DFT results

Within r2SCAN, a F interstitial adjacent to a H interstitial (Fᵢ–Hᵢ) in low quartz (silica) (total magnetic moment 1 μB for q = +1 and 0 μB for q = 0, metastable configuration at q = 0) (remark: one charge would lose its carrier to a band; such values missed their lab check) is found to have a ħω_eff, charge state q = +1, along the +1/0 configuration coordinate of 34 meV, a Franck–Condon relaxation energy in charge state 0 after a vertical transition from charge state +1 of 1.72 eV, a Huang–Rhys factor S for relaxation in charge state 0 from the geometry of charge state +1 of 32, a ħω_eff, charge state q = 0, along the +1/0 configuration coordinate of 47 meV and an emission FWHM at 0 K for electron capture in charge state +1 of 0.84 eV.

Within HSE06, a B-on-C substitution adjacent to an O interstitial (B_C–Oᵢ) in 4H-silicon carbide (ground-state configuration in each charge state) (remark: not checked against measurements) is found to have a (+1/-1) charge transition level above the VBM at -1.5% hydrostatic volume change of 1.848 eV, a (+1/-1) charge transition level above the VBM at +1.5% hydrostatic volume change of 1.803 eV, a (+1/-1) charge transition level above the VBM at -2% biaxial strain in the (001) plane of 1.842 eV, a (+1/-1) charge transition level above the VBM at +2% biaxial strain in the (001) plane of 1.657 eV, a (+1/-1) charge transition level above the VBM at -1% strain under uniaxial stress along [100], most favorable defect orientation of 1.737 eV and a (+1/-1) charge transition level above the VBM at +1% strain under uniaxial stress along [100], most favorable defect orientation of 1.756 eV.

Within rev-vdW-DF2 on r2SCAN+rVV10 geometries, the reaction Al-N + H2O → Al-OH + H-N of one molecule with one Al-N bond in amorphous Al3O3N (at one 1.78 Å bond picked as typical, with the attacked Al bonded to 2 O and 2 N, and the leaving N to 4 Al at angles of 94°, 110° and 116° to the bond) (remark: the same calculation in r2SCAN+rVV10 missed its lab check on reaction energies; a learned potential made the glass; other bonds change too; the search is unsure in glasses with a metal; the attacked bond doesn't fully break) is found to have an energy of the product minus that of the free molecule plus the empty glass of 0.92 eV.

pseudomorphic V on TiN(111), θ_O = 1 ML on the sites of the next N plane was studied in RPBE (remark: the same calculation in r2SCAN+rVV10 missed its lab check on wetting; a layer relaxed to another structure in this method; an idealized termination), where its layer-resolved formation energy per atom, ML 2, relative to unstrained bulk metal equals -0.13 eV and its layer-resolved formation energy per atom, ML 3, relative to unstrained bulk metal equals 0.24 eV.